Simulation summary

At the DFT (r2SCAN) level, monoclinic Sc2AlO3(BO3) (C2/m) (temperature: 300) shows a highest principal lattice thermal conductivity (LTC) at 300 K from an r2SCAN phonon BTE calculation of 11.15 W/(m·K), a minimum over directions of the r2SCAN lattice thermal conductivity (LTC) at 300 K of 4.79 W/(m·K), a κ_ph anisotropy (most conductive over least conductive direction) at T = 300 K in r2SCAN of 2.3, an average lattice thermal conductivity κ_L at 300 K without isotope scattering (Boltzmann transport equation, r2SCAN) of 7.83 W/(m·K), a mean relative phonon linewidth at 300 K (r2SCAN) of 1.9 % and a fraction of the phonon thermal conductivity carried by interband tunneling at 300 K (r2SCAN BTE) of 8 %.

At the r2SCAN+rVV10 level, rhombohedral YScCF2 (R-3m) shows a ΔH_f of -2.66 eV per atom.